{"compound": "Lu2ZrO5", "space_group": "P21/c, No. 14", "method": "DFT-r2SCAN", "V/N [Å³ per atom]": 12.9}
{"compound": "AlGeBi", "space_group": "I41md, No. 109", "method": "r2SCAN+rVV10", "formation energy per atom [eV per atom]": 0.10}